First-principles data

We ran r2SCAN+rVV10 on the reaction O-H* + GeI4 → O-GeI3* + HI (first ligand exchange) on hydroxylated m-HfO2(-111) with 2.3 terminal and 2.3 bridging OH per nm² (1.31 nm² cell) and found that its ZPE(adsorbed pre-reaction complex) − ZPE(separated reactants) is 0.01 eV and its ZPE contribution to ΔE_rxn (separated products relative to separated reactants) is -0.14 eV. We ran HSE06 on r2SCAN+rVV10 geometries on a (0001)-cut slab of B4 (wurtzite, P63mc) GaN with 3 cationic layers and vacuum on both sides (2×2 cell, with 3 × (OH⁻ added on the positive face and H⁺ added on the negative face) per 35 Å² cell) (remark: this method missed its lab check; sensitive to the arrangement of H; the k-mesh can miss a band edge) and found that its bulk-based ionization potential (IP) of the positive polar face is 5.42 eV.